| formula | case | functional | remark | reaction energy for filling the oxygen vacancy with ½N2 (charge state 0 → -1, Fermi level at the CBM, negative if favorable) [eV] | reaction energy for filling the oxygen vacancy with ½N2 (charge state +2 → -1, Fermi level at the CBM, negative if favorable) [eV] |
|---|---|---|---|---|---|
| N_O defect in melt-quenched amorphous InGaZnO4 (quench rate: 3 K/ps) | first shell of the O site before the defect is introduced: Ga at 1.82 Å, Zn at 1.91 Å, In at 2.07 Å | HSE06 (relaxed in HSE06) | a learned potential made the glass; not checked against measurements, and a related check on crystals missed; one site in one model | 0.28 | -1.42 |